Simulation summary

a-SiO₂ slab with 4.1 surface OH per nm², Ge2H6 adsorbed, lateral cell area: 1.45 nm² | transition-state theory on ωB97M-V//r²SCAN+rVV10 (remark: not checked against measurements; one patch of a glass that a learned potential made; the slab has a lower form) | Arrhenius activation energy of molecular desorption at 250 °C: 0.47 eV | lg(k_des/s⁻¹), molecular desorption, T = 150 °C: 10.1 | lg(k_des/s⁻¹), molecular desorption, T = 250 °C: 11.2 | lg(k_des/s⁻¹), molecular desorption, T = 350 °C: 11.9 | lg(k_des/s⁻¹), molecular desorption, T = 450 °C: 12.4